Crystal; Symmetry; Functional; Result
Ni7As; #225; r2SCAN + spin-orbit coupling; net spin magnetization 0.53 T
Ba3W2O9; #167; r²SCAN; "mean Bader effective charge Q_B of Ba 1.65 e; mean Bader effective charge Q_B of W 3.02 e; mean Bader effective charge Q_B of O -1.22 e"
TlBeMnTe3; #63; r2SCAN+rVV10; "Mn-site μ_spin magnitude (incl. SOC) 4.13 Bohr magnetons; net spin moment with SOC 4.08 μB per formula unit"
Ba3YGa2O8; #12; r²SCAN; "energy separation between the spin-up and spin-down valence band maxima 0.01 eV; opposite-spin conduction band edge above the CBM 2.91 eV"
Cs4NaPa3Se8; R-3m; r2SCAN+rVV10; "energy above the convex hull 6 meV per atom; E_coh 4.50 eV atom⁻¹; mass density 5.84 g cm⁻³; formation enthalpy with spin-orbit coupling -1.589 eV atom⁻¹"
C8H10CuNS; #146; r2SCAN+rVV10; "closest H–C contact distance 1.08 Å; shortest C–C bond length 1.39 Å; closest N–C contact distance 1.46 Å; closest C–S contact distance 1.77 Å; closest N–Cu contact distance 2.14 Å"
Sr2Zn3Al; #8; r²SCAN; "interband contribution to ε_2 at 0.5 eV 60; interband contribution to ε_2 at 0.75 eV 51; interband contribution to ε_2 at 1 eV 38; interband contribution to ε_2 at 1.25 eV 24; interband contribution to ε_2 at 1.5 eV 23; interband contribution to ε_2 at 2 eV 20"
CoSnSe3; #11; r2SCAN+rVV10; "closest Co–Se contact distance 2.42 Å; closest Sn–Se contact distance 2.63 Å"
K2Sc2US6; #12; r2SCAN+rVV10; "electron density-of-states effective mass 14 m_e; effective density of states in the conduction band at 300 K 1.3e+21 cm^-3; spacing of the two lowest conduction bands in the spin channel of the CBM 0.22 eV; m_h 23 m_e; hole DOS effective mass 13 m_e; 300 K effective density of valence-band states N_V 1.2e+21 cm^-3"
Cs2RbTbCl6; #14; r2SCAN+rVV10; average volume per atom 35 A^3/atom
KOH; P21/c; r²SCAN; "avg. Bader vol. (K) 19.7 Å3; avg. Bader vol. (O) 19.0 Å3; avg. Bader vol. (H) 2.1 Å3"
Cs3KI4; #65; r2SCAN+rVV10; "energy above the convex hull 43 meV per atom; E_coh 2.87 eV atom⁻¹; mass density 3.69 g cm⁻³; formation enthalpy with spin-orbit coupling -1.719 eV atom⁻¹"